According to DFT (r2SCAN), a Ga atom (bonded to 4 O; 3.60 Å from the defect) at an O vacancy holding one H (charge -1; as H on metal; the missing O was bonded to 1 In and 2 Ga; nearest metals Ga at 1.8 Å, In at 2.1 Å, Ga at 2.1 Å, Ga at 3.4 Å and Ga at 3.6 Å) in amorphous indium-gallium oxide (1:5 In:Ga) (remark: such values missed their lab check; a learned potential made the glass; metals trap two of the electrons, and in HSE06 such forms are almost never as stable as charge +1) has a quadrupole coupling C_Q of ⁷¹Ga of 22.9 MHz and a field-gradient asymmetry η of 0.77.

At the DFT (r2SCAN) level, a Zn atom (bonded to 4 O; 3.00 Å from the defect) at an O vacancy (charge +2; the missing O was bonded to 1 Ga and 2 Zn; nearest metals Ga at 1.9 Å, Zn at 2.6 Å, Zn at 3.0 Å, Ga at 3.0 Å and Zn at 3.6 Å) in amorphous gallium-zinc oxide (1:2 Ga:Zn) (remark: not checked against measurements; a learned potential made the glass; without the cell's charged background, about 0.2 eV higher per unit of positive charge; with the core hole its sign may differ) shows an initial-state Zn 1s binding-energy shift (relative to its element's mean in the defect-free film) of -0.14 eV and an initial-state Zn 1s binding-energy shift (relative to the same atom without the defect) of -0.05 eV.

At the rev-vdW-DF2 level, CH3C(CH)OH/NiAl(100) (Al-terminated) (remark: some starts fell apart, so it may be short-lived) shows a shortest bond from adsorbate C to surface Al of 1.99 Å, a shortest bond from adsorbate O to surface Al of 1.95 Å, a C-H bond length within the adsorbate of 1.10 Å, a longest C-C bond length within the adsorbate of 1.49 Å, a C-O bond length within the adsorbate of 1.45 Å and a O-H bond length within the adsorbate of 0.98 Å.

At the rev-vdW-DF2 level, Ni(EtCp) adsorbed on Ni/Si-terminated NiSi(111) precovered with 1.3 (EtCp) per nm² (slab area 1.54 × 10⁻¹⁴ cm² per cell) (remark: this method missed its lab check on clean surfaces; the clean surface's cell may differ in width) shows a change in adsorption energy from the clean surface (positive if weaker) of 0.34 eV.